Calculated properties

Within r²SCAN, RhSbTe in P21/c, #14 is found to have an interband contribution to ε_2 at 0.5 eV of 2.5, an interband contribution to ε_2 at 0.75 eV of 3.7, an interband contribution to ε_2 at 1 eV of 4.1, an interband contribution to ε_2 at 1.25 eV of 9.1, an interband contribution to ε_2 at 1.5 eV of 17 and an interband contribution to ε_2 at 2 eV of 24.